First-principles data

| compound | space group | case | method | distance from Sn to its nearest atom (at the core, charge +1) [Å] | Löwdin charge of Sn (at the core, charge +1) [e] | distance of its best site from the core's centre (charge +1) [Å] | excess Voronoi volume of its best site in the clean core (charge +1) [%] |
|---|---|---|---|---|---|---|---|
| GaN | P63mc | substitutional Sn on the Ga site at a pure-edge threading dislocation (b = a), Burgers vector 1/3⟨11-20⟩, line along [0001], glide plane (1-100), core structure: 8 ring, one defect per 10.4 Å of line | r²SCAN | 2.13 | 1.44 | 2.2 | 10.7 |